[GGA-PBEsol] Al2IrNb in P4/mmm: bulk modulus = 189 GPa
[PET-MAD-S 1.6 (machine-learned potential)] ScTaAu8 in P4/m: bulk modulus = 131 GPa
[GFN1-xTB (tight binding)] In3Ga2P5 in I-4m2: bulk modulus = 72 GPa
[PET-OMat-S (machine-learned potential)] ZnTl2SnAs4 in I-42m: bulk modulus = 43 GPa